hexagonal AgCu (space group #187) / PBEsol / formation energy: 0.1 eV per atom
WHfMo2S8 (space group P-6m2) / HSE06+D3(BJ) / formation energy: -1.1 eV per atom
Ti3MoCN (space group Imm2) / LDA (remark: doubtful: it includes the strain energy of another functional's geometry) / formation energy: -1.0 eV per atom
orthorhombic AlCu4Ti (space group #65) / optB88-vdW / formation energy: -0.2 eV per atom
trigonal CdO6STi (space group #149) / HSE06 / formation energy: -1.7 eV per atom
orthorhombic In2Ir3MgRu3Sn3 (space group #44) / SevenNet-l3i5 (machine-learned potential) / formation energy: -0.1 eV per atom
tetragonal AuH3Rb (space group #139) / optPBE-vdW / formation energy: -0.2 eV per atom
MgY2SiO6 (space group R-3) / PBEsol / formation energy: -3.3 eV per atom
tetragonal CrNZr (space group #129) / OFR2 / formation energy: -1.2 eV per atom
tetragonal AlGaRu2 (space group #123) / HSE06 / formation energy: -0.6 eV per atom
cubic germanium oxide (space group #205) / LAK / formation energy: -1.7 eV per atom [measured: GeO2 (phase not stated): formation enthalpy -580 kJ/mol (298 K)]
Hf2ZrRh (space group P4/mmm) / vdW-DF3-opt2 / formation energy: -0.5 eV per atom
Cu5InSb (space group P4/mmm) / PET-OMat-S (machine-learned potential) / formation energy: 0.1 eV per atom
NiSi (space group Immm) / RPA@r2SCAN (remark: doubtful: it includes the strain energy of another functional's geometry) / formation energy: -0.2 eV per atom [measured: NiSi (Pnma): formation enthalpy -0.445 eV/atom]
tetragonal Mg2Sc2Zr (space group #139) / PBEsol / formation energy: -0.1 eV per atom
trigonal CNTi4V2 (space group #164) / HSE06 / formation energy: -0.6 eV per atom
NbSi4C5 (space group I-4) / PET-OMAD-S (machine-learned potential) / formation energy: 0.0 eV per atom
rhombohedral CrF6W (space group #148) / PBEsol / formation energy: -2.2 eV per atom
cubic Se4W2Zn (space group #227) / MS-B86bl / formation energy: 0.1 eV per atom
tetragonal As4Ga5Sb (space group #119) / TPSS (remark: doubtful: it includes the strain energy of another functional's geometry) / formation energy: -0.3 eV per atom
Rb2LuGaBr6 (space group R-3) / WC / formation energy: -1.8 eV per atom
monoclinic Ba2Bi4Mg2Sr (space group #12) / r2SCAN+rVV10 / formation energy: -0.9 eV per atom
CuInTe2 (space group R3m) / TM (remark: doubtful: it includes the strain energy of another functional's geometry) / formation energy: -0.1 eV per atom [measured: CuInTe2 (I-42d): formation enthalpy -107.1 kJ/mol]
K2Sn2Se5O (space group P1) / r²SCAN / formation energy: -0.8 eV per atom
trigonal BeHMgSb (space group #156) / MACE-MPA-0 (machine-learned potential) / formation energy: -0.1 eV per atom
rhombohedral nickel metasilicate (space group #161) / PBEsol / formation energy: -1.8 eV per atom
tetragonal IrNb3Ni2 (space group #123) / PBEsol / formation energy: -0.3 eV per atom
rhombohedral IrRu4Ti3 (space group #166) / SCAN / formation energy: -0.6 eV per atom
hexagonal InZr3 (space group #194) / HSE06 / formation energy: -0.3 eV per atom
trigonal AlIn5P4Sb2 (space group #156) / GAM / formation energy: 0.1 eV per atom
Cd3SnTe4 (space group I-42m) / r²SCAN / formation energy: -0.4 eV per atom
cubic Mg4RbSr (space group #216) / LDA / formation energy: 0.0 eV per atom